Computed values

crystal & space group & system & method & result \\
\hline
orthorhombic InGa$_{2}$AlO$_{6}$ & Pna2$_{1}$, #33 & (0 1 0) face & r²SCAN+rVV10 & IE (semilocal DFT) 8.36 eV; electron affinity (semilocal DFT) 5.25 eV \\
Ti3ON & R3c & (10-14) surface & r²SCAN+rVV10 & specific surface energy 2.46 J/m² \\
cubic Au$_{2}$TiAl & Fm-3m, #225 & - & r2SCAN & net magnetization 0.00 μ_B/atom \\
InGaAs2 & I-42d & (110) surface & r²SCAN+rVV10 & specific surface energy 0.76 J/m² \\
hexagonal lithium niobite & P-6m2, #187 & - & r2SCAN & net magnetization 0.00 μ_B/atom \\
orthorhombic Sc$_{2}$Ni$_{2}$Pd$_{7}$Zn$_{7}$ & Cmmm, #65 & - & r2SCAN & net magnetization 0.00 μ_B/atom \\
CuInPb2 & I4/mcm & - & r2SCAN & density 10.06 g cm⁻³; E$_{hull}$ (compound itself excluded from the hull) 73 meV/atom; cohesive energy 2.94 eV/atom; Fermi-level density of states 0.45 per eV per atom \\
monoclinic SrZn$_{15}$S$_{16}$ & Pm, #6 & - & r²SCANh & calculated energy gap 3.34 eV \\
cubic Ag$_{3}$TaS$_{4}$ & P-43m, #215 & - & HSE06 & volume per atom 29.1 A^3/atom \\
tetragonal Hg$_{3}$BeS$_{4}$ & I-42m, #121 & - & r2SCAN & density 6.85 g cm⁻³; E$_{hull}$ (compound itself excluded from the hull) 51 meV/atom; cohesive energy 2.55 eV/atom \\
TiRu4Al5 & Cmmm & - & r2SCAN & shear modulus G 118 GPa; elastic modulus 295 GPa \\
Pd5B & P21/c & - & r2SCAN & volume per atom 13.8 A^3/atom \\